Computed values

1. B4O5F2 in C2/m, no. 12: r²SCAN+rVV10 electron mass (along b) 0.60 m_e, electron mass (at 8° from a) 1.1 m_e, electron mass (at 8° from the normal to the ab plane) 2.5 m_e
2. Na4Pu3AsS8 in R-3m, no. 166: DFT (r2SCAN) electron mass (in the ab plane) 6.5 m_e
3. Rb3NaCu2Cl8 in C2/m: r²SCAN+rVV10 electron mass (along b) 3.6 m_e, electron mass (along a) 10 m_e
4. KVHSe2O7 in P21/m: r²SCAN+U electron mass (along a) 2.1 m_e, electron mass (along b) 43 m_e
5. lanthanum scandium molybdenum oxide (LaScMoO6) in P312, no. 149: DFT (r2SCAN) electron mass (in the ab plane) 5.3 m_e, electron mass (along c) 2.0 m_e
6. rubidium gallium sulfide (RbGa3S5) in P2_1/c, no. 14: r²SCAN+rVV10 electron mass (at 2° from a) 0.36 m_e, electron mass (along b) 0.41 m_e, electron mass (at 2° from the normal to the ab plane) 0.71 m_e
7. ordered Cd0.8Zn0.2F2 in R-3m, no. 166: DFT (r2SCAN) electron mass (in the ab plane) 0.42 m_e, electron mass (along c) 0.46 m_e
8. Na5H29I2O24 in P-1, no. 2: r²SCAN+rVV10 electron mass (at 2° from c) 1.1 m_e, electron mass (normal to the ac plane) 1.6 m_e, electron mass (at 9° from a) 2.2 m_e
9. AgCo(SeO4)2 in C2/m, no. 12: r²SCAN+U electron mass (along b) 1.2 m_e, electron mass (along a) 1.8 m_e, electron mass (normal to the ab plane) 6.5 m_e
10. monoclinic CeTaO4: r²SCAN+U electron mass (at 3° from c) 0.64 m_e, electron mass (along b) 2.7 m_e, electron mass (at 3° from the normal to the bc plane) 4.0 m_e
11. magnesium indium titanium sulfide (Mg2In3TiS8) in R-3m, no. 166: DFT (r2SCAN) electron mass (in the ab plane) 1.6 m_e, electron mass (along c) 0.52 m_e
12. C26H18I2N2Pd in P-1, no. 2: r²SCAN+rVV10 electron mass (at 15° from [101]) 3.0 m_e, electron mass (at 7° from [10−1]) 4.5 m_e, electron mass (at 14° from the normal to the ac plane) 5.3 m_e